{"compound": "Cu", "space_group": "No. 225", "system": "Zr-C pair (Zr on Cu's site and interstitial C), 108-site cell, d_pair = 2.10 Å, 4 host neighbors in common, CN(C–Cu) = 5", "method": "r²SCAN", "change in total relaxation volume on association of the two defects [Å3]": 1.2, "maximum host-atom displacement [Å]": 0.23, "Bader charge on Zr [e]": 1.58, "nearest Zr–Cu separation [Å]": 2.59, "off-center displacement of Zr [Å]": 0.17, "Bader charge on C [e]": -1.13}